DFT results

Crystal, Symmetry, System, Functional, Remark, Average distance between the defect S and its 4 neighbouring Ga atoms in a supercell of 64 lattice sites sampled at a single k-point [Å]
zinc-blende GaAs, F-43m, "Ga on As's site next to S on As's site, charge +1, Cs symmetry", PBEsol at r2SCAN's lattice, the ground state's spin is unsure, 2.463